Compound & System & Functional & Remark & Xe 3d5/2 core ionization energy (relative to the vacuum level of the surface with no adsorbate, calibrated using one experimental peak) [eV] \\
\hline
aminated monoclinic HfO₂(001) with 3.8 × 10¹⁴ cm⁻² bridging NH₂ and 3.8 × 10¹⁴ cm⁻² bridging OH & Xe atom (no bond to the surface) of reacted XeF2 (split into Xe (with no bond to the surface) and 2 × F (on Hf)), adsorption density 0.95 nm⁻² & r2SCAN ΔSCF on r2SCAN+rVV10 geometries & its lab check passed, but had no case like this; the surface is metastable, as it has a lower form; other products may be lower & 674.96 \\